Simulation summary

| compound | symmetry | functional | remark | atomic volume [Å³/atom] |
|---|---|---|---|---|
| rhombohedral Y4PdZn2Al | R-3m | r2SCAN | - | 22.5 |
| monoclinic CdHg2S3 | Cc | PBEsol | - | 25.1 |
| triclinic Ca5In | P-1 | r2SCAN | - | 37.5 |
| tetragonal Lu2Au2In | P4/mbm | r2SCAN+SOC | - | 22.0 |
| orthorhombic Ca2ZnO3 | Immm | PBEsol | - | 12.2 |
| monoclinic Sr2SiF8 | C2/m | HSE06 | - | 14.4 |
| tetragonal Ba2SrPbO5 | P-42m | MS1 | - | 20.5 |
| monoclinic ordered SrPb2Te0.5Se2.5 | C2 | PBEsol | - | 29.8 |
| tetragonal TiRhCu2 | I4/mmm | MACE-MPA-0 (machine-learned potential) | - | 13.4 |
| L21 ZrPd2In | - | PBEsol | - | 17.4 |
| Cs2CuAuCl2Br4 | I4/mmm | PET-MAD-S 1.6+D3(BJ) (machine-learned potential) | - | 30.4 |
| trigonal SrBeAsH | P3m1 | PBEsol | - | 15.8 |
| W2CoRuCu3Ni | C2/m | HSE06 | doubtful | 13.0 |
| Zr2RuRh | Amm2 | optPBE-vdW | - | 18.2 |
| ZrTi5Fe4Cu2 | I4/mmm | PBEsol | - | 13.4 |
| triclinic CoNiPt2 | P-1 | PBEsol | - | 12.9 |